Calculated properties

rhombohedral Sr2LaRuO6 [R-3, #148], Vac(O)^{0}, 30-atom simulation cell, with respect to the elemental phases / MACE-MPA-0 (machine-learned potential) (remark: not the ground state) / formation enthalpy 3.26 eV
TiMoN2 [P-6m2] / PET-OMAD-S (machine-learned potential) (remark: without LO-TO splitting) / highest Γ-point phonon frequency 650 cm⁻¹
monoclinic HfZrSe3Te [Pm, #6], 2D form, 1 ML / PET-OMAD-S (machine-learned potential) (remark: doubtful: it includes the strain energy of another functional's geometry) / E_f -1.19 eV atom⁻¹
wurtzite CdS [P63mc], (10-10) surface, 7.3 Å film / DFT-PBE / mean nearest-neighbour (NN) spacing 2.482 Å / slab thickness between the outermost nuclei 5.305 Å / shortest nearest-neighbor distance 2.441 Å